Simulation summary

As measured, Mg3BN3 (tetragonal, high-pressure phase) has a density of 2.75 g/cm³.
Task: estimate the r2SCAN result for magnesium boronitride (P4/mmm, No. 123) (initial structure: P4/mmm).
Answer: unit cell dimension a 3.085 Å, length of lattice vector c 7.841 Å, D_calc 2.798 g/cm^3, average nearest-neighbor distance 1.751 Å and d_min(Mg–any atom) 2.017 Å

Q: What does SevenNet-l3i5 (machine-learned potential) give for Sc2ZrN3 (Immm, No. 71)?
A: The incompressibility is 208 GPa.

Experiment gives SiSe2 (Ibam) a density of 3.65 g/cm³.
Q: What does r2SCAN+D3(BJ) give for silicon(IV) selenide (P-3m1, No. 164)?
A: The unit cell dimension a is 3.478 Å, the length of lattice vector c is 6.155 Å, the D_calc is 4.791 g/cm^3, the average nearest-neighbor distance is 2.459 Å and the mean bond length at the Se site for 3-fold coordination is 2.459 Å.

Q: What does MACE-MPA-0 (machine-learned potential) give for SrLi2PtPb (I4mm, No. 107)?
A: The lowest optical-branch frequency at the BZ center (negative for an imaginary mode) is 56.16 cm⁻¹.

Q: What does LDA give for NbNiRhAl3 (I4/mmm, No. 139)?
A: The atomic volume is 13.6 A^3/atom.

Q: What does HISS+SOC give for SrCaSb (I4/mmm, No. 139)?
A: The calculated E_gap is 0.77 eV.

Task: estimate the SCAN+rVV10 result for ordered Mg0.75Cd0.25Te0.25S0.75 (R3m, No. 160) (-1% uniaxial deformation along [11-20]).
Answer: E_strain 0.838 meV per atom and uniaxial tensile stress (negative in compression) -0.455 GPa

Task: estimate the HSE06 result for Al4BAs3Sb2 (R3m, No. 160).
Answer: formation energy per atom -0.16 eV atom⁻¹